Simulation summary

TiMoAl4, film with its surfaces parallel to the (001) planes, film thickness ca. 12 Å, Miller indices {001} in the underlying tetragonal lattice, Cu substitution at the outermost Ti positions; DFT-PBEsol; work function: 4.6 eV
IrSn4 (space group P4/nbm), (100) surface plane, 6.3 Å thin film; hybrid DFT (HSE06); work function: 4.2 eV
TaWN (space group P4/nmm), (100) surface, 9.2 Å film; DFT (r2SCAN); work function: 3.8 eV
Au3Zn (space group P-6m2), (11-20) surface, 5.8 Å film; DFT (LDA); work function: 4.8 eV
Ni4AgS8 (space group F-43m), (001) surface, 9.6 Å film; DFT (r2SCAN); work function: 5.6 eV
YPtAg2 (space group I4/mmm), (100) surface plane, 8.0 Å thin film; WC; work function: 3.9 eV
Hf2TaIr (space group P4/mmm), (110) surface plane, 9.2 Å thin film; SCAN+rVV10; work function: 4.3 eV
YPt2In (space group P21/m), (010) surface plane, 6.5 Å thin film; DFT (r2SCAN); work function: 4.0 eV